DFT results

Task: estimate the hybrid DFT (HSE06) result for a neutral O vacancy (next to 2 Co and 1 Ni) in Co3NiO8 (R-3m) (24-atom cell, from the pure elements) (remark: doubtful: it includes the strain energy of another functional's geometry).
Answer: defect formation energy 1.50 eV

Q: What does hybrid DFT (HSE06) give for a neutral vanadium antisite on the Co site in cubic CoGeV (F-43m) (24-atom cell, from the pure elements) (remark: doubtful: it includes the strain energy of another functional's geometry)?
A: The defect formation energy is 2.77 eV.

Q: What does r²SCAN+D3(BJ) give for a neutral Pb vacancy in trigonal I2La2Pb (P-3m1) (35-atom cell, from the pure elements) (remark: doubtful)?
A: The defect formation energy is 3.10 eV.

Task: estimate the SevenNet-0 (machine-learned potential) result for a neutral Nb vacancy (site 2 of 2) in monoclinic MgNb2O8Zr (P2) (48-atom cell, from the pure elements).
Answer: defect formation energy 16.17 eV